Relaxed structures from a DFT study of the reaction N-H* + ZrCp(NMe2)3 → N-Zr(C5H5)(NMe2)2* + HNMe2 (first ligand exchange) on α-cristobalite SiO2(101) with 4.9 NH2 per nm²

They can include metastable forms, forms that only their symmetry keeps from distorting, and reference structures, such as a clean host or a free molecule. Many lattices were held, and may come from another functional. Learned potentials proposed many of the starting structures, and made any amorphous part.

A slab (11 C, 47 H, 11 N, 56 O, 32 Si and 1 Zr atoms), relaxed in r2SCAN+rVV10 with the first 40 atoms held:
158
Lattice="12.8567 0 0 -2.0524 12.6918 0 0 0 27.5" pbc="T T F"
H 7.08 2.814 6
H 3.353 5.987 6
H -0.375 9.16 6
H 8.755 12.333 6
H 1.73 0.184 6.474
H 10.859 3.357 6.474
H 7.132 6.53 6.474
H 3.405 9.703 6.474
O 5.86 1.102 7.332
O 2.133 4.275 7.332
O 11.262 7.448 7.332
O 7.535 10.621 7.332
Si 6.589 2.542 7.355
Si 2.862 5.715 7.355
Si -0.866 8.888 7.355
Si 8.264 12.061 7.355
Si 2.254 0.294 7.843
O 9.266 0.518 7.774
Si 11.383 3.467 7.843
O 5.539 3.691 7.774
Si 7.656 6.64 7.843
O 1.812 6.864 7.774
Si 3.929 9.813 7.843
O 10.942 10.037 7.774
O 0 2.816 7.898
O 9.129 5.989 7.898
O 5.402 9.162 7.898
O 1.675 12.335 7.898
Si 5.232 0.017 8.345
O 2.383 1.84 8.29
Si 1.505 3.19 8.345
O 11.512 5.013 8.29
Si 10.634 6.363 8.345
O 7.785 8.186 8.29
Si 6.907 9.536 8.345
O 4.058 11.358 8.29
O 7.806 2.577 8.414
O 4.078 5.75 8.414
O 0.351 8.923 8.414
O 9.48 12.096 8.414
Si 1.651 8.069 8.844
Si 9.102 1.718 8.85
O 10.409 2.672 8.87
Si 5.376 4.893 8.852
O 6.683 5.845 8.869
O 2.957 9.02 8.868
Si 10.779 11.238 8.851
O -0.774 12.195 8.868
O 5.284 0.654 9.822
O 1.515 3.815 9.837
O 10.673 6.992 9.831
O 6.948 10.154 9.834
O 8.879 1.141 10.343
O 1.446 7.497 10.339
O 10.581 10.658 10.346
O 5.162 4.327 10.351
Si 4.676 0.392 11.288
O 0.153 2.141 11.342
Si 0.94 3.555 11.32
O 9.317 5.313 11.321
Si 10.068 6.747 11.302
O 5.592 8.484 11.346
Si 6.351 9.913 11.311
O 1.853 11.661 11.288
O 3.641 1.583 11.63
O 5.318 11.106 11.649
O -0.085 4.739 11.728
O 9.039 7.93 11.669
Si 9.461 1.281 11.844
Si 2.032 7.67 11.834
O 10.935 0.631 11.924
O 7.221 3.828 11.939
Si 5.742 4.47 11.856
Si -1.696 10.804 11.85
O 3.494 7.001 11.954
O -0.219 10.166 11.96
O 9.589 2.834 12.297
O 5.849 6.014 12.33
O 2.148 9.213 12.3
O -1.591 12.358 12.3
O 5.865 0.414 12.383
Si 12.446 1.024 12.371
O 2.146 3.571 12.394
Si 8.74 4.214 12.361
O 11.264 6.783 12.398
Si 5.008 7.401 12.401
O 7.545 9.949 12.403
Si 1.296 10.596 12.378
Si 3.457 2.7 12.795
Si -0.278 5.934 12.81
O 1.028 6.883 12.83
Si 8.845 9.075 12.819
Si 5.115 12.233 12.805
O 8.479 0.498 12.866
O 4.765 3.658 12.862
O 10.175 10.004 12.852
N 8.939 4.859 13.932
N 1.5 11.291 13.916
N -0.255 1.641 13.963
N 5.173 8.059 13.964
H 1.339 12.292 14.016
H 8.633 5.819 14.059
H 5.011 9.058 14.082
H 12.095 2.498 14.154
H -0.815 8.48 14.218
N 3.214 1.945 14.303
N 4.854 11.5 14.317
N -0.547 5.388 14.418
N 8.567 8.451 14.367
H 2.247 1.874 14.602
H 11.348 5.078 14.563
H 7.622 8.177 14.607
H 3.882 11.42 14.6
H 12.427 0.983 14.713
H 8.603 4.302 14.707
H 4.772 7.55 14.742
H 1.124 10.792 14.714
H 0.112 4.704 14.782
H 2.265 6.243 14.823
H 9.275 7.955 14.886
H 2.705 4.546 14.987
H 1.765 8.346 14.957
H 3.815 2.187 15.077
H 5.462 11.711 15.093
C -0.428 8.623 15.218
C 2.537 5.478 15.551
C 0.929 8.557 15.608
H 3.517 5.75 15.992
H 10.221 3.878 16.421
C -1.193 8.935 16.367
H 10.592 9.081 16.39
H 8.708 5.93 16.522
N 1.521 5.318 16.573
H 1.896 3.253 16.878
Zr -0.156 6.581 16.87
N 10.761 5.845 17.035
C 1.003 8.835 16.996
H 11.865 4.043 17.058
C 10.832 4.406 17.177
H 9.388 7.416 17.219
C 9.425 6.326 17.263
C 1.877 4.209 17.434
C -0.312 9.068 17.464
H 1.902 8.852 17.596
H 2.885 4.336 17.868
H 10.492 4.067 18.171
H 1.169 4.113 18.26
H 9.041 6.022 18.252
H -0.592 9.281 18.488
H 2.167 6.614 18.782
N 0.085 6.354 18.931
H 10.945 6.109 19.522
C 1.369 6.656 19.529
C -0.939 6.355 19.949
H 1.387 7.659 19.993
H 1.619 5.935 20.325
H -1.028 7.338 20.45
H -0.715 5.623 20.743

A slab (11 C, 47 H, 11 N, 56 O, 32 Si and 1 Zr atoms), relaxed in r2SCAN+rVV10 with the first 40 atoms held:
158
Lattice="12.8567 0 0 -2.0524 12.6918 0 0 0 27.5" pbc="T T F"
H 7.08 2.814 6
H 3.353 5.987 6
H -0.375 9.16 6
H 8.755 12.333 6
H 1.73 0.184 6.474
H 10.859 3.357 6.474
H 7.132 6.53 6.474
H 3.405 9.703 6.474
O 5.86 1.102 7.332
O 2.133 4.275 7.332
O 11.262 7.448 7.332
O 7.535 10.621 7.332
Si 6.589 2.542 7.355
Si 2.862 5.715 7.355
Si -0.866 8.888 7.355
Si 8.264 12.061 7.355
Si 2.254 0.294 7.843
O 9.266 0.518 7.774
Si 11.383 3.467 7.843
O 5.539 3.691 7.774
Si 7.656 6.64 7.843
O 1.812 6.864 7.774
Si 3.929 9.813 7.843
O 10.942 10.037 7.774
O 0 2.816 7.898
O 9.129 5.989 7.898
O 5.402 9.162 7.898
O 1.675 12.335 7.898
Si 5.232 0.017 8.345
O 2.383 1.84 8.29
Si 1.505 3.19 8.345
O 11.512 5.013 8.29
Si 10.634 6.363 8.345
O 7.785 8.186 8.29
Si 6.907 9.536 8.345
O 4.058 11.358 8.29
O 7.806 2.577 8.414
O 4.078 5.75 8.414
O 0.351 8.923 8.414
O 9.48 12.096 8.414
Si 5.374 4.894 8.846
Si 10.777 11.239 8.85
Si 9.104 1.719 8.853
O 10.409 2.673 8.869
O 6.683 5.843 8.87
Si 1.649 8.065 8.851
O 2.954 9.019 8.869
O -0.772 12.19 8.868
O 5.292 0.642 9.828
O 1.511 3.825 9.835
O 10.679 7.002 9.822
O 6.955 10.161 9.831
O 5.135 4.327 10.339
O 1.45 7.484 10.345
O 10.558 10.672 10.346
O 8.908 1.144 10.353
Si 4.691 0.363 11.293
O 0.221 2.108 11.334
Si 0.95 3.555 11.324
O 9.375 5.295 11.321
Si 10.124 6.734 11.309
O 5.616 8.465 11.322
Si 6.37 9.898 11.306
O 1.882 11.623 11.288
O 3.654 1.548 11.646
O 9.066 7.895 11.688
O 5.327 11.078 11.663
O 7.238 3.817 11.839
Si 5.757 4.454 11.824
O -0.101 4.691 11.77
Si 2.029 7.615 11.848
Si -1.704 10.8 11.844
Si 9.482 1.285 11.86
O 3.517 6.995 11.95
O -0.224 10.157 11.904
O 10.962 0.652 11.971
O 9.581 2.832 12.329
Si 8.734 4.213 12.336
O 5.867 5.992 12.323
O 2.124 9.164 12.327
O -1.589 12.341 12.33
O 5.876 0.39 12.393
Si 12.485 1.037 12.392
O 2.181 3.585 12.38
O 11.337 6.787 12.368
Si 5.035 7.385 12.379
O 7.566 9.93 12.394
Si 1.288 10.552 12.351
Si 3.475 2.7 12.781
O 4.808 3.624 12.842
Si 8.862 9.051 12.817
Si 5.133 12.216 12.808
O 8.497 0.477 12.864
Si -0.271 5.868 12.902
O 1.081 6.788 12.858
O 10.189 9.984 12.853
N 8.805 4.879 13.908
N 5.231 8.053 13.938
N 1.449 11.253 13.903
N -0.168 1.703 13.956
H 8.49 5.841 13.987
H -0.662 8.493 13.996
H 1.1 12.204 13.974
H -0.386 2.69 14.076
H 5.044 9.046 14.065
N 3.178 2.077 14.33
N 4.871 11.497 14.329
N 8.565 8.442 14.375
H 2.232 1.761 14.519
H 11.352 4.983 14.496
N -0.54 5.325 14.473
H 7.603 8.18 14.568
H 3.903 11.42 14.623
H 12.319 1.178 14.739
H 8.391 4.336 14.655
H 2.898 6.278 14.71
H 4.906 7.532 14.74
H 1.093 10.707 14.681
H 3.881 1.557 14.833
H 9.228 7.817 14.812
H 1.847 8.247 14.94
C -0.357 8.553 15.031
H 1.327 4.669 15.121
H 5.496 11.683 15.097
H 3.777 4.826 15.23
C 0.961 8.423 15.534
C 3.071 5.604 15.55
N 1.788 5.021 15.965
C -1.215 8.774 16.131
H 10.576 8.942 16.067
H 9.95 4.043 16.209
H 2.693 3.16 16.402
H 3.516 6.163 16.38
Zr -0.27 6.399 16.445
H 8.56 6.16 16.613
H 11.613 4.052 16.79
C 1.994 3.866 16.858
N 10.642 5.93 16.902
C 0.915 8.59 16.94
H 1.039 3.369 17.037
C 10.615 4.481 16.97
C 9.374 6.492 17.282
H 9.404 7.582 17.263
C -0.432 8.792 17.312
H 1.757 8.542 17.615
H 2.382 4.198 17.819
H 10.298 4.119 17.961
H 2.357 6.316 18.18
H 9.085 6.181 18.301
H -0.8 8.914 18.322
N 0.302 5.895 18.443
C 1.61 6.206 18.971
H 11.231 5.594 19.244
H 1.607 7.153 19.546
C -0.61 5.819 19.566
H 1.974 5.429 19.668
H -0.646 6.767 20.137
H -0.297 5.041 20.285

A slab (11 C, 47 H, 11 N, 56 O, 32 Si and 1 Zr atoms), relaxed in r2SCAN+rVV10 with the first 40 atoms held:
158
Lattice="12.8567 0 0 -2.0524 12.6918 0 0 0 27.5" pbc="T T F"
H 7.08 2.814 6
H 3.353 5.987 6
H -0.375 9.16 6
H 8.755 12.333 6
H 1.73 0.184 6.474
H 10.859 3.357 6.474
H 7.132 6.53 6.474
H 3.405 9.703 6.474
O 5.86 1.102 7.332
O 2.133 4.275 7.332
O 11.262 7.448 7.332
O 7.535 10.621 7.332
Si 6.589 2.542 7.355
Si 2.862 5.715 7.355
Si -0.866 8.888 7.355
Si 8.264 12.061 7.355
Si 2.254 0.295 7.843
O 9.267 0.518 7.773
Si 11.383 3.467 7.843
O 5.539 3.691 7.773
Si 7.656 6.64 7.843
O 1.812 6.864 7.773
Si 3.929 9.813 7.843
O 10.941 10.037 7.773
O 0 2.816 7.898
O 9.129 5.989 7.898
O 5.402 9.162 7.898
O 1.675 12.335 7.898
Si 5.232 0.017 8.345
O 2.383 1.84 8.29
Si 1.505 3.19 8.345
O 11.512 5.013 8.29
Si 10.634 6.363 8.345
O 7.785 8.186 8.29
Si 6.907 9.536 8.345
O 4.058 11.358 8.29
O 7.806 2.577 8.414
O 4.078 5.75 8.414
O 0.351 8.923 8.414
O 9.481 12.096 8.414
Si 5.377 4.894 8.849
Si 1.651 8.07 8.844
Si 9.105 1.719 8.854
O 10.41 2.673 8.867
O 6.682 5.847 8.866
O 2.955 9.023 8.868
Si 10.776 11.236 8.85
O -0.773 12.187 8.868
O 5.248 0.63 9.841
O 1.551 3.822 9.832
O 10.67 6.987 9.832
O 6.94 10.178 9.82
O 5.173 4.317 10.341
O 1.45 7.498 10.337
O 10.544 10.644 10.335
O 8.91 1.158 10.359
Si 4.667 0.366 11.32
O 0.241 2.076 11.265
Si 0.941 3.532 11.294
O 9.28 5.332 11.328
Si 10.064 6.748 11.305
O 5.567 8.511 11.315
Si 6.341 9.931 11.292
O 1.838 11.638 11.343
O 5.315 11.129 11.64
O 3.641 1.55 11.718
O -0.116 4.693 11.669
O 9.049 7.95 11.657
Si 5.739 4.495 11.847
Si 2.019 7.636 11.841
Si -1.725 10.797 11.835
Si 9.461 1.327 11.872
O -0.256 10.132 11.913
O 10.94 0.694 12.012
O 7.205 3.838 11.981
O 3.496 7.006 11.962
O -1.58 12.354 12.246
O 9.562 2.873 12.331
O 5.861 6.046 12.284
O 2.107 9.175 12.343
O 5.857 0.402 12.411
Si 12.48 1.042 12.355
O 2.119 3.588 12.41
Si 8.719 4.257 12.404
O 11.27 6.751 12.387
Si 5.013 7.424 12.385
O 7.544 9.964 12.367
Si 1.243 10.545 12.382
Si 3.437 2.731 12.806
O 4.724 3.712 12.837
Si -0.292 5.863 12.781
O 1.021 6.808 12.803
Si 8.832 9.082 12.807
Si 5.126 12.24 12.811
O 8.476 0.518 12.873
O 10.148 10.033 12.87
N -0.249 1.761 13.9
N 5.22 8.081 13.942
N 8.923 4.937 13.954
N 1.364 11.2 13.96
H 8.704 5.925 14.077
H 5.035 9.076 14.057
H 0.933 12.113 14.084
H 0.681 1.734 14.31
N 3.111 2.041 14.342
H 2.644 5.288 14.313
N 8.525 8.353 14.311
N 4.882 11.502 14.323
H -0.273 4.191 14.364
N -0.516 5.185 14.358
H 7.539 8.246 14.537
H 11.931 1.474 14.594
H 11.341 5.213 14.575
H 11.163 8.002 14.618
H 3.924 11.409 14.638
H 4.808 7.573 14.716
H 1.061 10.597 14.716
H 3.884 1.558 14.786
H 8.602 4.413 14.758
H 0.04 8.205 14.796
H 2.12 7.849 14.856
H 2.701 2.676 15.018
H 9.072 8.602 15.122
H 5.52 11.667 15.086
C 2.687 5.744 15.294
C -0.904 8.239 15.347
C 2.404 7.099 15.58
H -1.072 9.286 15.665
H 11.1 2.969 16.217
C 3.03 5.112 16.515
N -0.896 7.336 16.477
H 0.467 1.697 16.564
H 3.322 4.078 16.641
H 9.85 7.101 16.604
Zr 0.511 5.796 16.78
N 0.091 3.753 16.938
H 11.018 4.61 16.867
C 11.507 3.631 17.003
C 2.566 7.301 16.971
C 10.715 7.446 17.202
C 0.733 2.508 17.265
H 1.821 2.613 17.259
C 2.954 6.07 17.549
H 2.406 8.229 17.504
H 10.504 8.493 17.49
H 11.163 3.244 17.977
H 10.749 6.847 18.115
H 0.449 2.143 18.268
H 3.134 5.891 18.601
H 0.147 8.092 18.713
N 0.152 5.993 18.833
H 0.118 3.977 19.414
C 0.249 7.298 19.456
C 0.214 4.971 19.851
H 1.213 7.435 19.981
H -0.542 7.442 20.211
H 1.165 5.001 20.417
H -0.591 5.098 20.596

A slab (11 C, 47 H, 11 N, 56 O, 32 Si and 1 Zr atoms), relaxed in r2SCAN+rVV10 with the first 40 atoms held:
158
Lattice="12.8567 0 0 -2.0524 12.6918 0 0 0 27.5" pbc="T T F"
H 7.08 2.814 6
H 3.353 5.987 6
H -0.375 9.16 6
H 8.755 12.333 6
H 1.73 0.184 6.474
H 10.859 3.357 6.474
H 7.132 6.53 6.474
H 3.405 9.703 6.474
O 5.86 1.102 7.332
O 2.133 4.275 7.332
O 11.262 7.448 7.332
O 7.535 10.621 7.332
Si 6.589 2.542 7.355
Si 2.862 5.715 7.355
Si -0.866 8.888 7.355
Si 8.264 12.061 7.355
Si 2.254 0.295 7.843
O 9.267 0.518 7.773
Si 11.383 3.467 7.843
O 5.539 3.691 7.773
Si 7.656 6.64 7.843
O 1.812 6.864 7.773
Si 3.929 9.813 7.843
O 10.941 10.037 7.773
O 0 2.816 7.898
O 9.129 5.989 7.898
O 5.402 9.162 7.898
O 1.675 12.335 7.898
Si 5.232 0.017 8.345
O 2.383 1.84 8.29
Si 1.505 3.19 8.345
O 11.512 5.013 8.29
Si 10.634 6.363 8.345
O 7.785 8.186 8.29
Si 6.907 9.536 8.345
O 4.058 11.358 8.29
O 7.806 2.577 8.414
O 4.078 5.75 8.414
O 0.351 8.923 8.414
O 9.481 12.096 8.414
Si 1.65 8.067 8.85
Si 9.103 1.719 8.853
O 10.409 2.673 8.868
Si 5.376 4.892 8.853
O 6.682 5.846 8.868
O 2.956 9.019 8.868
Si 10.779 11.238 8.854
O -0.773 12.192 8.867
O 5.274 0.663 9.819
O 1.544 3.824 9.824
O 10.665 6.995 9.829
O 6.935 10.171 9.825
O 8.895 1.151 10.353
O 5.164 4.332 10.355
O 1.45 7.502 10.351
O 10.576 10.672 10.356
Si 4.657 0.417 11.283
O 0.139 2.18 11.321
Si 0.926 3.594 11.291
O 9.277 5.346 11.331
Si 10.058 6.764 11.301
O 5.555 8.52 11.337
Si 6.331 9.941 11.298
O 1.83 11.688 11.289
O 3.627 1.616 11.62
O -0.088 4.805 11.617
O 9.033 7.965 11.645
O 5.302 11.137 11.637
Si 9.451 1.321 11.864
Si 5.723 4.494 11.865
Si 2.001 7.682 11.86
Si -1.719 10.848 11.865
O 10.925 0.679 11.994
O 7.197 3.851 11.986
O 3.474 7.04 12.016
O -0.246 10.208 11.998
O 9.559 2.874 12.306
O 5.832 6.045 12.32
O 2.11 9.234 12.308
O -1.618 12.403 12.302
O 5.848 0.444 12.375
Si 12.446 1.091 12.388
O 2.121 3.608 12.381
Si 8.718 4.257 12.392
O 11.252 6.787 12.392
Si 5.002 7.434 12.404
O 7.537 9.977 12.373
Si 1.278 10.628 12.387
Si 3.428 2.732 12.784
Si -0.295 5.912 12.791
Si 8.836 9.1 12.792
Si 5.097 12.262 12.793
O 8.455 0.531 12.873
O 4.727 3.701 12.871
O 1.003 6.887 12.862
O 10.146 10.053 12.877
N -0.187 1.759 13.945
N 1.517 11.34 13.914
N 8.929 4.915 13.952
N 5.243 8.096 13.96
H 1.36 12.343 14.007
H -0.381 2.753 14.063
H 8.768 5.912 14.082
H 5.046 9.084 14.108
N 3.178 1.966 14.287
N -0.529 5.158 14.294
N 8.576 8.358 14.309
N 4.837 11.508 14.303
H 2.198 1.849 14.535
H 7.59 8.229 14.528
H 3.852 11.404 14.54
H 2.427 4.845 14.647
H 11.36 5.056 14.585
H 12.309 1.243 14.736
H 8.564 4.4 14.741
H -0.475 8.406 14.732
H 1.176 10.852 14.732
H 4.979 7.553 14.771
H 2.18 8.161 14.804
H 3.717 2.277 15.082
H 0.081 5.389 15.074
H 9.069 8.727 15.108
H 5.367 11.836 15.097
H 3.099 6.39 15.175
C 2.777 5.409 15.524
C 1.571 8.569 15.595
C 0.163 8.708 15.554
H 3.659 4.878 15.92
H 10.721 7.256 15.934
H 0.995 3.563 16.209
N 1.745 5.529 16.534
H 9.912 5.8 16.498
C 10.421 6.718 16.835
C 2.034 9.103 16.819
C -0.247 9.318 16.764
C 1.373 4.206 17.021
H -1.265 9.55 17.046
H 3.064 9.135 17.153
H 9.665 7.321 17.369
H 2.237 3.694 17.476
Zr 0.676 7.038 17.469
C 0.91 9.563 17.547
N 11.558 6.409 17.674
H 0.59 4.269 17.786
H 10.713 4.623 18.441
H 0.93 10.012 18.531
C 11.141 5.578 18.789
H 3.099 5.666 19.054
H 11.982 5.352 19.449
H 10.362 6.074 19.394
N 1.393 6.828 19.39
C 2.617 6.223 19.861
H -0.202 8.029 20.057
H 3.333 6.975 20.233
C 0.725 7.577 20.433
H 2.426 5.525 20.694
H 1.355 8.388 20.837
H 0.444 6.929 21.279

A slab (11 C, 47 H, 11 N, 56 O, 32 Si and 1 Zr atoms), relaxed in r2SCAN+rVV10 with the first 40 atoms held:
158
Lattice="12.8567 0 0 -2.0524 12.6918 0 0 0 27.5" pbc="T T F"
H 7.08 2.814 6
H 3.353 5.987 6
H -0.375 9.16 6
H 8.755 12.333 6
H 1.73 0.184 6.474
H 10.859 3.357 6.474
H 7.132 6.53 6.474
H 3.405 9.703 6.474
O 5.86 1.102 7.332
O 2.133 4.275 7.332
O 11.262 7.448 7.332
O 7.535 10.621 7.332
Si 6.589 2.542 7.355
Si 2.862 5.715 7.355
Si -0.866 8.888 7.355
Si 8.264 12.061 7.355
Si 2.254 0.295 7.843
O 9.267 0.518 7.773
Si 11.383 3.467 7.843
O 5.539 3.691 7.773
Si 7.656 6.64 7.843
O 1.812 6.864 7.773
Si 3.929 9.813 7.843
O 10.941 10.037 7.773
O 0 2.816 7.898
O 9.129 5.989 7.898
O 5.402 9.162 7.898
O 1.675 12.335 7.898
Si 5.232 0.017 8.345
O 2.383 1.84 8.29
Si 1.505 3.19 8.345
O 11.512 5.013 8.29
Si 10.634 6.363 8.345
O 7.785 8.186 8.29
Si 6.907 9.536 8.345
O 4.058 11.358 8.29
O 7.806 2.577 8.414
O 4.078 5.75 8.414
O 0.351 8.923 8.414
O 9.481 12.096 8.414
Si 5.377 4.894 8.846
Si 1.651 8.067 8.847
Si 10.776 11.236 8.849
Si 9.104 1.72 8.853
O 10.409 2.673 8.867
O 6.682 5.846 8.867
O 2.954 9.022 8.868
O -0.773 12.188 8.867
O 5.26 0.642 9.835
O 1.545 3.812 9.839
O 10.677 6.986 9.832
O 6.945 10.177 9.821
O 5.163 4.316 10.337
O 1.457 7.483 10.339
O 10.549 10.643 10.333
O 8.895 1.161 10.355
Si 4.667 0.386 11.309
O 0.184 2.116 11.291
Si 0.931 3.548 11.307
O 9.293 5.338 11.334
Si 10.065 6.762 11.304
O 5.562 8.518 11.307
Si 6.345 9.935 11.293
O 1.82 11.668 11.317
O 9.045 7.963 11.639
O 5.319 11.132 11.638
O 3.652 1.58 11.698
O -0.092 4.744 11.675
Si 5.735 4.495 11.838
Si 2.025 7.649 11.842
Si -1.712 10.807 11.827
Si 9.462 1.32 11.863
O -0.245 10.136 11.908
O 10.938 0.688 11.974
O 7.202 3.831 11.955
O 3.499 7.008 11.983
O -1.554 12.368 12.218
O 9.57 2.871 12.325
O 5.874 6.046 12.27
O 2.14 9.204 12.281
O 5.852 0.404 12.408
Si 12.471 1.028 12.367
O 2.109 3.585 12.429
Si 8.714 4.248 12.383
O 11.262 6.789 12.398
Si 5.025 7.424 12.375
O 7.543 9.961 12.375
Si 1.257 10.559 12.355
Si 3.437 2.738 12.808
O 4.719 3.734 12.841
Si -0.29 5.913 12.79
O 1.019 6.86 12.836
Si 8.844 9.09 12.801
Si 5.123 12.244 12.808
O 8.471 0.525 12.869
O 10.16 10.04 12.861
N 8.885 4.924 13.945
N 5.265 8.075 13.931
N 1.401 11.199 13.936
N 12.58 1.547 13.972
H 8.649 5.913 14.035
H 5.055 9.062 14.069
H 0.926 12.084 14.096
N 3.168 1.998 14.332
N 8.569 8.346 14.302
N 4.879 11.504 14.32
H 0.624 1.588 14.43
H 11.914 2.189 14.373
H 11.263 5.018 14.421
N -0.597 5.244 14.353
H -0.099 4.374 14.535
H 2.817 5.712 14.454
H 2.486 8.209 14.649
H 7.59 8.266 14.563
H 3.917 11.42 14.629
H 3.958 1.475 14.695
H 8.483 4.411 14.719
H 4.928 7.544 14.723
H 1.178 10.564 14.693
H 2.825 2.601 15.071
H 9.155 8.551 15.098
H 5.509 11.689 15.085
H -1.221 8.382 15.271
C 2.638 5.702 15.541
C 2.237 8.05 15.709
H 2.236 4.707 15.795
H 9.958 6.371 15.826
N 1.717 6.736 15.958
H 1.51 8.809 16.005
H 3.616 5.777 16.054
H 11.083 2.38 16.183
H 10.463 4.037 16.308
C 11.47 7.946 16.25
H 3.163 8.244 16.286
C 10.588 6.878 16.542
H 0.561 1.929 16.741
C 11.128 3.307 16.782
N -0.382 3.823 16.917
Zr 0.082 5.908 16.907
C 0.487 2.785 17.434
C -0.737 8.308 17.454
H 1.491 3.179 17.616
H 0.005 9.085 17.575
H 10.684 3.045 17.761
C 10.703 6.576 17.921
H 2.907 6.778 18.165
H 0.12 2.372 18.391
H 10.168 5.797 18.449
C -1.207 7.464 18.483
N 1.227 5.615 18.631
C 2.426 6.316 19.028
H -0.312 4.483 19.514
H 3.152 5.634 19.504
H -0.887 7.484 19.515
C 0.624 4.981 19.784
H 2.219 7.113 19.767
H 1.29 4.22 20.226
H 0.401 5.708 20.586

A slab (11 C, 47 H, 11 N, 56 O, 32 Si and 1 Zr atoms), relaxed in r2SCAN+rVV10 with the first 40 atoms held:
158
Lattice="12.8567 0 0 -2.0524 12.6918 0 0 0 27.5" pbc="T T F"
H 7.08 2.814 6
H 3.353 5.987 6
H -0.375 9.16 6
H 8.755 12.333 6
H 1.73 0.184 6.474
H 10.859 3.357 6.474
H 7.132 6.53 6.474
H 3.405 9.703 6.474
O 5.86 1.102 7.332
O 2.133 4.275 7.332
O 11.262 7.448 7.332
O 7.535 10.621 7.332
Si 6.589 2.542 7.355
Si 2.862 5.715 7.355
Si -0.866 8.888 7.355
Si 8.264 12.061 7.355
Si 2.254 0.294 7.843
O 9.266 0.518 7.774
Si 11.383 3.467 7.843
O 5.539 3.691 7.774
Si 7.656 6.64 7.843
O 1.812 6.864 7.774
Si 3.929 9.813 7.843
O 10.942 10.037 7.774
O 0 2.816 7.898
O 9.129 5.989 7.898
O 5.402 9.162 7.898
O 1.675 12.335 7.898
Si 5.232 0.017 8.345
O 2.383 1.84 8.29
Si 1.505 3.19 8.345
O 11.512 5.013 8.29
Si 10.634 6.363 8.345
O 7.785 8.186 8.29
Si 6.907 9.536 8.345
O 4.058 11.358 8.29
O 7.806 2.577 8.414
O 4.078 5.75 8.414
O 0.351 8.923 8.414
O 9.48 12.096 8.414
Si 9.103 1.718 8.854
O 10.409 2.673 8.868
Si 5.375 4.892 8.852
O 6.681 5.846 8.869
Si 1.651 8.068 8.85
O 2.956 9.02 8.868
Si 10.779 11.238 8.853
O -0.773 12.192 8.868
O 5.263 0.654 9.825
O 1.552 3.823 9.823
O 10.659 7.002 9.827
O 6.937 10.172 9.824
O 8.898 1.147 10.352
O 5.161 4.326 10.35
O 1.451 7.505 10.352
O 10.575 10.67 10.353
Si 4.66 0.411 11.297
O 0.158 2.166 11.316
Si 0.933 3.586 11.288
O 9.279 5.334 11.312
Si 10.054 6.754 11.299
O 5.558 8.516 11.329
Si 6.333 9.938 11.296
O 1.846 11.674 11.322
O 3.626 1.604 11.643
O -0.098 4.788 11.602
O 5.304 11.134 11.64
O 9.023 7.943 11.667
Si 9.461 1.316 11.861
Si 5.727 4.489 11.857
Si 2.004 7.666 11.863
Si -1.718 10.841 11.862
O 10.937 0.677 11.987
O 7.199 3.84 11.971
O 3.48 7.029 12.005
O -0.245 10.196 11.988
O 9.565 2.87 12.301
O 5.842 6.041 12.304
O 2.1 9.211 12.339
O -1.608 12.393 12.303
O 5.859 0.445 12.381
Si 12.459 1.083 12.387
O 2.125 3.614 12.381
Si 8.718 4.249 12.377
O 11.249 6.771 12.389
Si 5.007 7.427 12.394
O 7.538 9.972 12.373
Si 1.272 10.608 12.403
Si 3.43 2.738 12.793
Si -0.301 5.888 12.78
O 1.004 6.855 12.85
Si 8.836 9.096 12.798
Si 5.108 12.261 12.796
O 8.47 0.524 12.872
O 4.733 3.702 12.869
O 10.143 10.051 12.869
N -0.173 1.751 13.942
N 8.926 4.914 13.933
N 1.485 11.298 13.947
N 5.251 8.083 13.953
H 1.343 12.302 14.042
H -0.366 2.745 14.064
H 8.767 5.91 14.066
H 5.062 9.074 14.091
N 3.183 1.994 14.308
N -0.537 5.121 14.278
N 8.593 8.371 14.33
N 4.851 11.512 14.308
H 2.204 1.856 14.547
H 7.607 8.194 14.52
H 11.351 5.012 14.565
H 3.87 11.412 14.559
H 12.332 1.231 14.735
H 8.57 4.4 14.727
H 2.527 5.381 14.677
H 0.981 8.248 14.721
H 1.076 10.816 14.739
H 4.93 7.551 14.751
H 11.222 7.933 15.035
H 3.706 2.331 15.103
H 0.067 5.358 15.062
H 9.01 8.849 15.118
H 5.399 11.824 15.096
H 2.705 7.018 15.328
C 2.659 5.962 15.604
C 0.421 8.553 15.593
C -0.97 8.382 15.762
H 3.636 5.672 16.028
H 1.385 3.666 16.06
H 10.024 6.5 16.331
N 1.595 5.722 16.557
H 9.768 4.806 16.762
C 0.937 9.17 16.76
C 1.566 4.315 16.932
H 1.974 9.421 16.945
C -1.319 8.885 17.039
C 10.024 5.799 17.167
H 2.522 4.005 17.386
Zr 0.181 6.878 17.547
H 10.549 8.881 17.481
H 0.775 4.115 17.664
C -0.142 9.377 17.656
N 11.303 5.766 17.843
H 9.207 6.082 17.855
H 11.1 3.76 18.506
H -0.075 9.82 18.641
C 11.266 4.775 18.905
H 2.955 6.246 18.975
N 1.007 6.851 19.437
H -0.655 4.768 19.471
H 10.446 4.978 19.615
C 2.381 6.629 19.823
H -0.825 7.522 20.227
H 2.868 7.554 20.177
C 0.213 7.353 20.539
H 2.454 5.896 20.644
H 0.604 8.304 20.938
H 0.186 6.635 21.376
